First-principles data

crystal	space group	functional	calculated energy band gap [eV]
Ti2GaAl4Ge	C2/m, no. 12	DFT (r2SCAN)	0.0